| crystal | symmetry | system | theory | result | experiment |
|---|---|---|---|---|---|
| BiRuO₃ | #161 | under an applied pressure of 5 GPa | CHGNet 0.3.0 (machine-learned potential) | elastic stiffness coefficient c44 36.56 GPa; ν_H 0.430; v_L (polycrystal) 4.803 km/s; transverse wave speed c_T in a polycrystalline solid 1.678 km/s; Debye temperature (elastic) 246.1 K | - |
| LiW₆Se₈ | #148 | - | PET-OMAD-S (machine-learned potential) | elastic stiffness coefficient c44 40.30 GPa; ν_H 0.300; v_L (polycrystal) 3.037 km/s; transverse wave speed c_T in a polycrystalline solid 1.623 km/s; Debye temperature (elastic) 199.1 K | - |
| ZrWC | P3m1 | - | PET-OMAD-S (machine-learned potential) | elastic stiffness coefficient c44 59.27 GPa; ν_H 0.339; v_L (polycrystal) 5.268 km/s; transverse wave speed c_T in a polycrystalline solid 2.598 km/s; Debye temperature (elastic) 359.8 K | - |
| Ta2NbN3 | P-6 | - | PET-OMat-S (machine-learned potential) | elastic stiffness coefficient c44 188.4 GPa | - |
| MgFeTe₂ | #156 | - | PET-OMat-S (machine-learned potential) | elastic stiffness coefficient c44 7.38 GPa | - |
| V₃FeSi₄ | #146 | - | MACE-MPA-0 (machine-learned potential) | elastic stiffness coefficient c44 53.89 GPa; ν_H 0.348; v_L (polycrystal) 6.575 km/s; transverse wave speed c_T in a polycrystalline solid 3.171 km/s; Debye temperature (elastic) 455.9 K | - |
| ZrNi₆Ge₃Si₃ | #187 | - | PET-OMat-S (machine-learned potential) | elastic stiffness coefficient c44 69.92 GPa; ν_H 0.303; v_L (polycrystal) 5.792 km/s; transverse wave speed c_T in a polycrystalline solid 3.076 km/s; Debye temperature (elastic) 435.3 K | - |
| Al₇As₂Sb₅ | #160 | - | PET-MAD-S 1.6 (machine-learned potential) | elastic stiffness coefficient c44 27.96 GPa; ν_H 0.266; estimated Vickers hardness (empirical correlation) 4.580 GPa; v_L (polycrystal) 4.832 km/s; transverse wave speed c_T in a polycrystalline solid 2.729 km/s; Debye temperature (elastic) 299.1 K | - |
| ZrCoP | #216 | - | DFT (PBE) | elastic stiffness coefficient c44 75.65 GPa; ν_H 0.290; v_L (polycrystal) 6.521 km/s; transverse wave speed c_T in a polycrystalline solid 3.547 km/s; Debye temperature (elastic) 473.1 K | - |
| ZnTlGaO₄ | #160 | using the ZnTlAlO₄ cell parameters | SevenNet-l3i5+D3(BJ) (machine-learned potential) | elastic stiffness coefficient c44 35.78 GPa; ν_H 0.400; v_L (polycrystal) 5.381 km/s; transverse wave speed c_T in a polycrystalline solid 2.193 km/s; Debye temperature (elastic) 322.7 K | - |
| Pd | Fm-3m | - | DFT (PBEsol) | elastic stiffness coefficient c44 74.19 GPa | C44 71.37 GPa (single crystal, 293 K, ultrasonic) |
| half-Heusler MgCuBi | F-43m | - | DFT (PBEsol) | elastic stiffness coefficient c44 37.24 GPa; ν_H 0.284; v_L (polycrystal) 3.738 km/s; transverse wave speed c_T in a polycrystalline solid 2.053 km/s; Debye temperature (elastic) 246.1 K | - |
| Mg4SSe2Te | P3m1 | - | PET-MAD-S 1.6 (machine-learned potential) | elastic stiffness coefficient c44 14.98 GPa; ν_H 0.337; v_L (polycrystal) 4.633 km/s; transverse wave speed c_T in a polycrystalline solid 2.298 km/s; Debye temperature (elastic) 255.7 K | - |
| InGaTe2 | R3m | - | PET-MAD-S 1.6+D3(BJ) (machine-learned potential) | elastic stiffness coefficient c44 9.85 GPa | - |
| SnGe₃Se₈ | #81 | - | PET-MAD-S 1.6 (machine-learned potential) | elastic stiffness coefficient c44 21.06 GPa | - |
| CsCdAs₃O₆ | #146 | - | MACE-MPA-0+D3(BJ) (machine-learned potential) | elastic stiffness coefficient c44 12.79 GPa; ν_H 0.362; v_L (polycrystal) 2.650 km/s; transverse wave speed c_T in a polycrystalline solid 1.232 km/s; Debye temperature (elastic) 151.2 K | - |